DFT results

## Tl₂SiS₃ [P1̄, No. 2], Tl interstitial (Tlᵢ)
r²SCAN+rVV10 with HSE06 band edges results
trap level Et − Ev (+1/0): 2.50 eV
trap depth Ec − Et (+1/0): 0.14 eV